* amorphous HfO2 slab bearing 6.7 OH per square nanometer of surface, band of the O-H stretch of OH bonded to Hf (one mode per cell) at the reacting site before the step O-H* + MoO2Cl2 → O-MoO2Cl* + HCl, A_cell = 1.2 nm²: rev-vdW-DF2 (remark: one small patch, and a learned potential made the glass) d_avg of the bonds involved in the stretching mode 0.969 Å
* α-cristobalite SiO2(101) with a single-silanol density of 4.9 nm⁻², band of the antisymmetric N-C stretch of CH3 bonded to N (3 modes per cell) at the reacting site after the step Mg-O-H* + Hf(NMe2)4 → Mg-O-Hf(NMe2)3* + HNMe2 (earlier: MgCp2 binds at O-H and loses Cp as CpH, then H2O replaces the grafted group's Cp with OH, releasing CpH), A_cell = 1.6 nm²: rev-vdW-DF2 (remark: the product may have lower forms) d_avg of the bonds involved in the stretching mode 1.460 Å
* clean Ru(0001), band of the symmetric N-H stretch of NH2 bonded to two Ru (2 modes per cell) at the reacting site after the step N2H4 → NH2* + NH2* (N2H4 dissociates at its N-N bond), A_cell = 1.0 nm²: r2SCAN+rVV10 (remark: the product may have lower forms) d_avg of the bonds involved in the stretching mode 1.017 Å, Cartesian IFC between the bonded atoms in the bond direction 39.7 eV/Å²
* Si(100)-(2×1) with 0.5 ML OH and 0.5 ML H (one of each on every dimer, OH all on one side of the row), band of the symmetric Si-C stretch of CH3 bonded to Si (mixed with the symmetric Si-O stretch of O bonded to two Si; one mode per cell) at the reacting site after the step O-H* + SiMe3(NMe2) → O-SiMe3* + HNMe2, A_cell = 1.2 nm²: rev-vdW-DF2 (remark: the product may have lower forms) d_avg of the bonds involved in the stretching mode 1.872 Å